Crystal  Symmetry  System  Theory  Remark  Result
Al5Ga2P5As2  Cm  neutral V_Al defect (site 5 of 5), calculated in a cell of 28 atoms  HSE06  doubtful  net μ_spin per cell 0.250 Bohr magnetons; largest on-site spin moment 0.230 Bohr magnetons
AgCuAu2Ge8P8  P2  -  HSE06  doubtful: it includes the strain energy of another functional's geometry  formation energy per atom 0.20 eV atom⁻¹
Ga2Fe3  R-3m  -  PET-OMat-S (machine-learned potential)  -  polycrystalline shear modulus in the Voigt-Reuss-Hill approximation 44.19 GPa; polycrystalline Young's modulus (Hill) 117.6 GPa; C11 225.9 GPa; C12 80.54 GPa; C13 55.07 GPa; C33 212.4 GPa
Sc2YLaO6  Pmn2_1  neutral V_La defect, calculated in a cell of 40 atoms  vdW-DF  -  calculated max. energy gap near EF 3.918 eV; calculated E_LUMO − E_HOMO 0.122 eV
CoPd3Ni4  I4/mmm  (100) surface, 9.2 Å film  HSE06  doubtful: the cells may be in different spin or electronic states, so their differences needn't come from the stated change  electronic density of states near the Fermi level (within about 0.2 eV) 0.274 states/eV per atom; spin polarisation near the Fermi level -27.58 %; largest on-site spin moment 2.382 Bohr magnetons
Ru5WSc4  P4/mmm  -  PBEsol  -  C33 292.1 GPa; C44 68.76 GPa; Poisson's ratio (Voigt–Reuss–Hill average) 0.308; polycrystalline longitudinal sound velocity 5.500 km s⁻¹; speed of sound (shear waves, polycrystal) 2.897 km s⁻¹; Debye temperature derived from elastic moduli 385.9 K
Mo2W3Ta3  Amm2  Bi_Ta defect (next to 2 Mo, 2 Ta and 4 W), on 1 of 12 sublattice sites  HSE06  -  substitution energy 2.99 eV
ordered Sn0.5Si0.5  Cm  -  r2SCAN  -  mean nearest-neighbour (NN) distance of silicon for a coordination number of 4 2.516 Å
VTi2HfO8  -  (001)-cut slab, slab thickness of about 10 Å, surface indexed in the ordered cell  HSE06  -  valence band maximum below the vacuum level 7.32 eV
Cu4CrSe4  I-42m  W substituting for Cr, 1 in 4  r2SCAN  -  electronic density of states near the Fermi level (within about 0.4 eV) 0.350 states/eV per atom; spin polarisation near the Fermi level 83.10 %; net μ_spin per cell 8 Bohr magnetons; largest on-site spin moment 3.214 Bohr magnetons
SnWNbS6  Cm  -  r²SCAN+D3(BJ)-ATM  -  atomic volume 20.3 Å³/atom
ZrMoZn4  F-43m  -  r2SCAN  -  electronic density of states near the Fermi level (within about 0.4 eV) 0.582 states/eV per atom
Hf2CoN2  I4/mmm  (001) surface, 17.4 Å film  HSE06  -  calculated energy band gap 0.00 eV
InScS2  P6_3/mmc  (11-20) surface plane, t_film = 7.3 Å  AM05  -  electron affinity 2.90 eV
PtSmSi  I4_1md  -  r2SCAN  -  magnetic moment per atom 1.85 μ_B/atom
Pd2Y3  P4/mbm  neutral Y_i defect, calculated in a cell of 30 atoms  r2SCAN  doubtful: a label or description may not fit the structure that was computed  electronic density of states near the Fermi level (within about 0.4 eV) 0.881 states/eV per atom